Calculated properties

## β-gallium(III) oxide, complex formed by a Ca dopant on a Ga site and a vacant O site, charge +3, spin 1, on the Ga site with 4 O at a mean 1.84 Å and the O site with 3 Ga at a mean 1.91 Å, about C1 symmetry, nucleus: Ga with 6 O at 1.92 to 2.07 Å, 2.07 Å from the atom with the most spin, mean of 2 alike
HSE06 results
remark: the sign means little, as η is near 1
quadrupole coupling eQVzz/h of ⁶⁹Ga: -14.2 MHz
field-gradient asymmetry η: 0.97

## alpha-quartz silicon dioxide [P3₂21], complex formed by a Ga dopant on a Si site and interstitial Cu, charge +1, spin 1/2, about C1 symmetry, nucleus: Ga with 4 O at 1.74 to 1.91 Å, part of the defect, 2.8 Å from the atom with the most spin
PBEsol on HSE06 geometries results
remark: the sign means little, as η is near 1
quadrupole coupling eQVzz/h of ⁶⁹Ga: 47.1 MHz

## gallium(III) nitride, complex formed by a Fe dopant on a Ga site and the N self-interstitial, charge +1, spin 5/2, about C1 symmetry, nucleus: Ga with 4 N at 1.93 to 1.96 Å, 3.17 Å from the atom with the most spin
HSE06 results
remark: a state with opposed spins is lower; not HSE06's ground state
quadrupole coupling eQVzz/h of ⁶⁹Ga: 4.80 MHz
field-gradient asymmetry η: 0.71
net spin on the atom (in its Voronoi cell): 0.008 electrons
net s spin on the atom (in its PAW sphere): 0.002 electrons
net p spin on the atom (in its PAW sphere): 0.004 electrons
net d spin on the atom (in its PAW sphere): 0.003 electrons

## HZO [Pc], complex formed by a Ga dopant on a Hf site and a Ga dopant on a Hf site, polar orthorhombic phase, Hf and Zr in alternate (001) planes, charge -1, spin 1/2, about C1 symmetry, nucleus: Ga with 4 O at 1.90 to 1.97 Å, part of the defect, 2.7 Å from the atom with the most spin
HSE06 results
remark: this charge is never the stable one
quadrupole coupling eQVzz/h of ⁶⁹Ga: 23.5 MHz
field-gradient asymmetry η: 0.24
net spin on the atom (in its Voronoi cell): -0.001 electrons
net s spin on the atom (in its PAW sphere): -0.001 electrons
net p spin on the atom (in its PAW sphere): -0.002 electrons

## monoclinic IGZO [P2/m], W dopant on a Ga site, Ga and Zn ordered in rows, charge +1, spin 1, about Cs symmetry, nucleus: Ga with 4 O at 1.88 to 1.90 Å, 3.19 Å from the atom with the most spin
r2SCAN on HSE06 geometries results
quadrupole coupling eQVzz/h of ⁶⁹Ga: -8.90 MHz
net spin on the atom (in its Voronoi cell): 0.023 electrons